First-principles data

With HSE06 on r²SCAN geometries, we obtain for an H atom (neighbours Ga at 1.58 Å (which has 4 O); nearest O at 2.64 and 2.66 Å) at an O vacancy holding one H (charge +1; as H on metal; the missing O was bonded to 3 Ga; nearest metals Ga at 1.9 Å, Ga at 2.3 Å, Ga at 2.7 Å, Ga at 2.9 Å and Ga at 2.9 Å) in amorphous In-Ga oxide (In:Ga = 1:2) (remark: such values missed their lab check, which had only other elements; a learned potential made the glass) a ²H QCC (C_Q) of 0.072 MHz and an EFG tensor asymmetry of 0.09.
With LAK on r²SCAN geometries, we obtain for an H atom (neighbours Zn at 1.68 Å (which has 3 O), In at 1.87 Å (4 O); nearest O at 2.56 and 2.61 Å) at an O vacancy holding one H (charge -1; as H on metal; the missing O was bonded to 2 In, 1 Ga and 1 Zn; nearest metals In at 1.7 Å, Ga at 1.8 Å, Zn at 2.3 Å, In at 2.5 Å and Zn at 3.8 Å) in amorphous InGaZnO_x (In/Ga/Zn molar ratio 4/1/1) (remark: such values missed their lab check, which had only other elements; a learned potential made the glass; metals trap two of the electrons, and in HSE06 such forms are almost never as stable as charge +1) a ²H QCC (C_Q) of 0.086 MHz and an EFG tensor asymmetry of 0.06.
Calculations on an H atom (neighbours Zn at 1.67 Å (which has 3 O), Zn at 1.70 Å (2 O); nearest O at 2.58 and 2.75 Å) at an O vacancy holding one H (charge -1; as H on metal; the missing O was bonded to 1 Ga and 3 Zn; nearest metals Zn at 1.5 Å, Ga at 1.7 Å, Zn at 2.0 Å, Zn at 2.3 Å and Ga at 3.4 Å) in amorphous InGaZnO_x (In/Ga/Zn molar ratio 1/3/6) with LAK on r²SCAN geometries (remark: such values missed their lab check, which had only other elements; a learned potential made the glass; metals trap two of the electrons, and in HSE06 such forms are almost never as stable as charge +1) yield a ²H QCC (C_Q) of 0.059 MHz and an EFG tensor asymmetry of 0.40.
Calculations on an H atom (of a hydroxyl; nearest O at 0.975 and 2.20 Å; its O has Zn at 1.94 Å (which has 4 O), Zn at 2.02 Å (4 O), Zn at 2.12 Å (4 O)) at an O vacancy holding two H (charge +2; as one H on metal and a hydroxyl; the missing O was bonded to 1 Ga and 3 Zn; nearest metals Ga at 1.7 Å, Zn at 2.1 Å, Zn at 2.1 Å, Zn at 2.3 Å and Zn at 3.4 Å) in amorphous gallium zinc oxide with an atomic Ga:Zn ratio of 1:5 with r²SCAN (remark: such values missed their lab check, which had only other elements; a learned potential made the glass) yield a ²H QCC (C_Q) of 0.269 MHz and an EFG tensor asymmetry of 0.04.